- OH-terminated α-cristobalite SiO2(101) with 4.9 single Si-OH groups per nm², band of the antisymmetric deformation of CH3 bonded to N (11 modes per cell) at the reacting site after the step Mg-O-H* + Hf(NMe2)4 → Mg-O-Hf(NMe2)3* + HNMe2 (earlier: MgCp2 binds at O-H and loses Cp as CpH, then H2O replaces the grafted group's Cp with OH, releasing CpH), 1.6 nm² surface cell: rev-vdW-DF2 (remark: such values missed their lab check in r2SCAN+rVV10; the product may have lower forms) mean harmonic wavenumber weighted by IR intensity 1438 cm^-1